Calculated properties

Crystal; Symmetry; Method; Remark; Surface formation energy [J/m2]
Pd24Co7Sr (2 1 0); Pm-3m; r²SCAN; -; 1.64
rhombohedral double perovskite TaBiBa2O6 (11-20); -; r2SCAN+rVV10; may be polar; 1.38